* reaction in which H₂O₂ in water oxidizes the indium–antimony bond of the InSb model cluster InCl₂(H₂O)-SbH₂, explicit solvation by 3 extra waters, 1 molar etchant, oxidation in more than one elementary step: ωB97M-V/C-PCM//B3LYP-D4 (remark: this method missed its lab check; in ωB97M-V/SMD it lies below a neighboring minimum, so is no barrier from that side; the vibrations don't confirm a saddle; includes the metal's uptake of water; the metal may hold too few waters) Gibbs free energy of TS3 (In-Sb bond cleavage) relative to the separated reactants at 25 °C -234.9 kJ/mol
* reaction of HBr with Ga(OH)₂(H₂O)–PH₂ (model compound for GaP) that cleaves the Ga–P linkage in aqueous solution, 3 additional explicit water molecules, 1 M preassociated etchant, incoming ligand binds to the metal first: DLPNO-CCSD(T)/CBS//B3LYP-D4 plus ωB97M-V/SMD solvation (remark: this method missed its lab check; in ωB97M-V/SMD it lies below a neighboring minimum, so is no barrier from that side; includes the metal's uptake of water; the metal may hold too few waters) Gibbs free energy of TS3 (Ga-P bond cleavage) relative to the separated reactants at 25 °C -27.5 kJ/mol